cristobalite-like BO₄P by G0W0@r2SCAN, before the exciton => computed band gap by G0W0, before the exciton 11.25 eV
monoclinic Ag₃O₈P₂Sc (C2/m, No. 12) by hybrid DFT (HSE06) => computed band gap 3.32 eV
tetragonal Ga₄Sb₂SnTe (I4̄2m, No. 121), Al interstitial defect (Alᵢ) by r2SCAN+rVV10 (remark: with one Ga atom pushed out of its site, may include the filling of a band, with the framework broken) => binding energy of one added Al atom -1.88 eV
tetragonal Ga₁₀La₂Ni (I4/mmm, No. 139) by r2SCAN+rVV10, Reuss's bound at 300 K => Reuss bulk modulus at 300 K by r2SCAN 80.2 GPa
tetragonal La₁₀S₁₉ (P4₂/n, No. 86) by r2SCAN+rVV10 => shear modulus 42 GPa, Young's modulus 107 GPa
LaY (P63/mmc) by DFT (r2SCAN) => volume 35.3 Å³ per atom
tetragonal SbSc₂(0 0 1) surface (P4/nmm, No. 129) by DFT (r2SCAN) => work function 2.90 eV
spinel In₂MgS₄ by DFT (r2SCAN) => shear modulus 28 GPa, Young's modulus 73 GPa
Y6In2O (P-3m1) by DFT (r2SCAN) => energy of formation -1.02 eV per atom
orthorhombic OPrS(3 1 1) surface (Cmce, No. 64) by DFT (r2SCAN) => surface energy 0.77 J/m²
tetragonal ordered YTe₀.₈Se₀.₂(3 1 0) surface (I4/m, No. 87) by r2SCAN+rVV10 => work function 2.75 eV
orthorhombic B₅Ba₃O₁₄PZn (Pmn2₁, No. 31) by r2SCAN+U, at the ground state's structure => estimated depth of Ce³⁺'s 5d level below the conduction band 1.46 eV